Calculated properties

r2SCAN on HSE06 geometries gives Mn on Ti's site in anatase TiO2 [I41/amd] (charge +1, spin 2, about Cs symmetry, nucleus: Ti with 6 O at 1.91 to 1.99 Å, 3.0 Å from the atom with the most spin) (remark: hardly checked against measurements for such a metal; a lower, rearranged state exists; a state with opposed spins is lower; the ground state is unsure; in a test radical the isotropic part was over 25% off the all-electron value) an isotropic ⁴⁷Ti hyperfine coupling a of -1.43 MHz and an axial ⁴⁷Ti hyperfine coupling b (A∥ = a + 2b) of -0.19 MHz.